Simulation summary

1. Ru₁₀CrV (space group P1, no. 1): r2SCAN mean nearest-neighbour (NN) distance of vanadium for a coordination number of 12 2.658 angstrom